## adsorbed CHF3 on θ-phase TaN(0001) with every next-layer N site taken by NH, associative (non-dissociative) adsorption at 1.12 nm⁻²
r2SCAN+rVV10 results
remark: an idealized termination
deformation energy of the surface: 0.07 eV
deformation energy of the adsorbate: 0.01 eV
interaction energy of the deformed adsorbate and surface: -0.38 eV
nonlocal dispersion term of the adsorption energy: -0.18 eV
zero-point energy change on adsorption: 0.02 eV
highest harmonic wavenumber of the adsorbate: 3103 cm-1

## amorphous HfO2 with 6.7 OH per nm², surface Hf atom (bonded to 6 O, and to O of the adsorbate; 3.0 Å below the adsorbate-free surface's top heavy atom) beside the adsorbed product of the step O-AlMe2* + H2O → O-AlMe(OH)* + CH4 (earlier: AlMe3 monomer binds at O-H and loses Me as CH4), coverage 0.84 per nm²
r2SCAN on r2SCAN+rVV10 geometries results
remark: one small patch, and a learned potential made the glass; the product may have lower forms
Bader charge of Hf (ground state): 2.69 e
Bader charge of Hf (with the core hole, counting its charge): 2.84 e

## gaseous GaCl2(NiPr2), name: dichloro(diisopropylamido)gallium
binary-encounter-Bethe (BEB) theory on Hartree-Fock orbitals with an ωB97M-V threshold results
remark: not checked against measurements
total electron-impact ionization cross section at 10 eV: 0.248 Å²
total electron-impact ionization cross section at 12 eV: 0.568 Å²
total electron-impact ionization cross section at 15 eV: 2.53 Å²
total electron-impact ionization cross section at 20 eV: 8.27 Å²
total electron-impact ionization cross section at 30 eV: 16.8 Å²
total electron-impact ionization cross section at 50 eV: 24.1 Å²

## beta-Si3N4 (#176), Hf_Si-Hf_Si complex, charge -1, spin 1/2, about C1 symmetry, nucleus: Si with 4 N at 1.67 to 1.76 Å, 2.99 Å from the atom with the most spin
PBEsol on HSE06 geometries results
net spin on the atom (in its Voronoi cell): 0.009 electrons

## CuAu-I ordered InGaAs2 (#115), Te_As-V_Ga complex, chemically ordered alloy, most stable configuration at every charge state
HSE06 hybrid DFT results
remark: not checked against measurements
change in formation energy at a hydrostatic volume change of -1.5% (charge -1, Fermi level at the valence band top): -22 meV
change in formation energy at a hydrostatic volume change of +1.5% (charge -1, Fermi level at the valence band top): 0 meV
change in formation energy at -2% biaxial strain in the (001) plane (charge -1, Fermi level at the valence band top): -65 meV
change in formation energy at +2% biaxial strain in the (001) plane (charge -1, Fermi level at the valence band top): -75 meV
change in formation energy at -1% strain under uniaxial stress along [100] of the tetragonal cell in the most favourable orientation (charge -1, Fermi level at the valence band top): -55 meV
change in formation energy at +1% strain under uniaxial stress along [100] of the tetragonal cell in the most favourable orientation (charge -1, Fermi level at the valence band top): -46 meV

## a-In-Ga-Zn-O (In:Ga:Zn = 1:3:6) containing an Cl_i defect
HISS results
remark: a learned potential made the glass; not checked against measurements; a lower hop is often missed; one hop doesn't show how mobile it is
standard deviation over sites of the lowest single-hop barrier (charge -1, Cl moves to another place): 0.29 eV

## Si2H6* → SiH3SiH2* + H* step on CsCl-type RuSi(110) with Ru/Si termination and a CO precoverage of 6.2 nm⁻², cell cross-section 0.97 nm^2
rev-vdW-DF2 results
remark: not checked against measurements; an adsorbate has partly split; an adsorbed state may be short-lived; it may split as it lands
reaction energy (each species adsorbed separately): -0.75 eV

## Pt (#225), freestanding (111) thin film (t = 0.68 nm), 3 layers of atoms, upper face decorated with ordered hydrogen adatoms (7.5 nm⁻²), J ∥ [1-21], T = 300 K
DFT (PBEsol) results
remark: not checked against measurements
ballistic conductance per width: 13.8 G₀/nm
ballistic conductance per cross-sectional area: 1.57 ×10¹⁵ S/m²
ratio to the bulk's ballistic conductance per area: 0.726
ratio to the bulk's conductivity (at the same constant relaxation time): 0.630
ratio to the clean film's ballistic conductance (along the same crystal direction): 0.869